crystal, space group, method, remark, formation energy [eV per atom]
Co₂CuAl, "P4/mmm, No. 123", PBEsol, -, -0.17
BaZn2Bi2, P-3m1, HSE06, doubtful: it includes the strain energy of another functional's geometry, -0.47
Ag₂CrO₃, "Pnna, No. 52", PBE+U, -, -1.05
HfZr₂Pt₄Ge₂Si₂, "Immm, No. 71", r2SCAN, -, -0.96
Co₃CuSn₄, "P3m1, No. 156", rVV10, doubtful: it relaxed to a cell whose proportions differ from the given one's by over 8%, 0.31
BaGaP₂O₈, "C2/m, No. 12", AM05, doubtful: it includes the strain energy of another functional's geometry, -2.22
W₄AuGeC₂, "P6̄m2, No. 187", PBEsol, -, 0.11
W₃FeS₄, "P1̄, No. 2", MACE-MPA-0 (machine-learned potential), -, -0.34